According to r²SCAN, VCrPt6 (space group #187) has a site moments (V) of 1.39 μB.
At the r2SCAN+rVV10 level, LiTlSnBr6 (space group P-31c) shows a field gradient Vzz (Li) of 0.008 ×10²¹ V/m², a field gradient's asymmetry (Li) of 0.00, a quadrupole coupling size (Li) of 0.0075 MHz, a highest NQR line (Li) of 0.0037 MHz, a field gradient Vzz (Tl) of -4.05 ×10²¹ V/m² and a field gradient's asymmetry (Tl) of 0.00.
According to r2SCAN+rVV10, Pb2Zr3S8 (space group C2/m) has a calculated least direct gap of 1.56 eV and a calculated band gap with spin-orbit coupling of 1.19 eV.
According to r2SCAN+SOC, RbBeBr3 (space group C2/m) has a r2SCAN gap with the coupling of 5.42 eV.